Calculated properties

crystal  symmetry  case  functional  remark  E$_{surf}$ [J m⁻²]
orthorhombic LiTaO$_{3}$ (lithium tantalum oxide)  Cmcm  (010) surface plane, 11.3-Å-thick slab  PW91  doubtful: it includes the strain energy of another functional's geometry  3.04
tetragonal intermetallic MgAg$_{3}$(100) surface  I4/mmm  10.2-Å-thick slab  DFT (PBEsol)  -  1.14
rhombohedral BiSb (bismuth antimonide)  R3m  (11-20) surface plane, 9.0-Å-thick slab  PET-OMAD-S (machine-learned potential)  -  0.37
tetragonal BaLaGaO$_{4}$ (barium lanthanum gallium oxide)  I4mm  (100) surface plane, 4.0-Å-thick slab  optB88-vdW  doubtful: it includes the strain energy of another functional's geometry  1.04
TiSi2-type TiGe$_{2}$(100) surface  -  5.0-Å-thick slab  MACE-MPA-0 (machine-learned potential)  -  1.38
orthorhombic ZrGeTe$_{4}$(110) surface  Cmc2$_{1}$  11.5-Å-thick slab  DFT (PBE)  doubtful: it includes the strain energy of another functional's geometry  0.50
orthorhombic intermetallic PtNiAl$_{2}$(110) surface  Pmmm  4.2-Å-thick slab  MACE-MPA-0 (machine-learned potential)  -  1.33
orthorhombic FeCoB$_{2}$ (iron cobalt boride)  Pmn2$_{1}$  (100) surface plane, 6.0-Å-thick slab  DFT (PBE)  -  3.01